DFT results

| crystal | case | method | remark | initial-state Ga 1s binding-energy shift (relative to its element's mean in the defect-free film) [eV] | initial-state Ga 1s binding-energy shift (relative to the same atom without the defect) [eV] |
|---|---|---|---|---|---|
| amorphous InGaZnO4 quenched at 3 K/ps | Ga atom (bonded to 4 O; 2.34 Å from the defect) at interstitial H (charge +1; as a hydroxyl; nearest metals Ga at 2.3 Å, In at 2.5 Å, In at 2.8 Å, In at 3.1 Å and Zn at 3.2 Å) | DFT (r2SCAN) | not checked against measurements; a learned potential made the glass; without the cell's charged background, about 0.2 eV higher per unit of positive charge; with the core hole its sign may differ | 0.19 | 0.18 |